Calculated properties

| Crystal | Theory | Remark | Result |
|---|---|---|---|
| isolated W adatom on Ta(110) with 25% Cu in the top layer | transition-state theory on r2SCAN+rVV10 | not checked against measurements; the added element's arrangement is assumed; the prefactor is assumed, and may be tenfold off | single-path rate of place exchange between adatom and surface atom at 25 °C 390000 s⁻¹; single-path rate of place exchange between adatom and surface atom at 100 °C 9.7e+06 s⁻¹; single-path rate of place exchange between adatom and surface atom at 250 °C 3.8e+08 s⁻¹; single-path rate of place exchange between adatom and surface atom at 400 °C 2.9e+09 s⁻¹ |
| Al adatom on Au(100) | transition-state theory on r2SCAN+rVV10 | this method missed its lab check on barriers; a lower route may have been missed; the prefactor is assumed, and may be tenfold off; only a scale, as the barrier is under 3 kT | single-path rate of place exchange between adatom and surface atom at 250 °C 5.8e+11 s⁻¹; single-path rate of place exchange between adatom and surface atom at 400 °C 1e+12 s⁻¹ |
| Ni adatom on Ir(110) | transition-state theory on RPBE with PBEsol's prefactor | the same calculation in r2SCAN+rVV10 missed its lab check on barriers; the prefactor is assumed, and may be tenfold off | single-path rate of place exchange between adatom and surface atom at 25 °C 2.4e-08 s⁻¹; single-path rate of place exchange between adatom and surface atom at 100 °C 0.00024 s⁻¹; single-path rate of place exchange between adatom and surface atom at 250 °C 8.7 s⁻¹; single-path rate of place exchange between adatom and surface atom at 400 °C 2900 s⁻¹ |